crystal  symmetry  case  functional  remark  work function Φ [eV]
NiFe  C2/m  (100) surface, 16.2 Å film  DFT (r2SCAN)  -  4.9
InGaTe2  -  point defect V_In^{0} (site 2 of 2) in a sheet, 36 atoms per supercell  DFT (PBE)  doubtful  5.3
W3Ge2Si4  Fmm2  (100) slab, 9.2 Å thick  DFT (PBE)  -  4.4
niobium iron antimonide half-Heusler  -  (110) slab, 4.2 Å thick  DFT (PBEsol)  -  4.3
CoCuAl2  Pmn21  (100) slab, 4.1 Å thick  DFT-LDA  -  4.6
TiFe3Co2  Cmmm  (100) slab, 8.0 Å thick  AM05  doubtful  4.3
TiGeSb  P4/nmm  (100) surface, 7.4 Å film  DFT (PBE)  -  4.2
WRuO4  Cmmm  (100) slab, 10.1 Å thick  DFT (PBEsol)  -  5.6